Computed values

Calculations on orthorhombic Y7Rh2Te2 in Imm2 with r2SCAN meta-GGA yield a magnetic moment of 0.00 μB per atom. Calculations on Cu8Ir4Te7I8 in P3m1 with r2SCAN meta-GGA yield a magnetic moment of 0.00 μB per atom. With r2SCAN meta-GGA, we obtain for trigonal MoPd in P-3m1 a magnetic moment of 0.00 μB per atom. With r2SCAN meta-GGA, we obtain for LiReO4 in C2/m a magnetic moment of 0.00 μB per atom. Calculations on monoclinic AgPd3S4 in P2/m with r2SCAN meta-GGA yield a magnetic moment of 0.00 μB per atom. With r2SCAN meta-GGA, we obtain for monoclinic Ba2Zn(BO3)2 in C2/m a magnetic moment of 0.00 μB per atom. With r2SCAN meta-GGA, we obtain for rhombohedral Th5N6F2 in R-3m a magnetic moment of 0.00 μB per atom. Calculations on rhombohedral sodium hexafluoroniobate in R-3 with r2SCAN meta-GGA yield a magnetic moment of 0.00 μB per atom. Calculations on Li2Mg3Al2Te2Se5 in P-3m1 with r2SCAN meta-GGA yield a magnetic moment of 0.00 μB per atom. Calculations on rhombohedral GaAlF6 in R-3 with r2SCAN meta-GGA yield a magnetic moment of 0.00 μB per atom. With HSE06 hybrid DFT, we obtain for rhombohedral Cs16Ag7Bi8InBr48 in R-3 a magnetic moment of 0.00 μB per atom. Calculations on orthorhombic TcAs2 in Pnnm with optB88-vdW yield a magnetic moment of 0.00 μB per atom.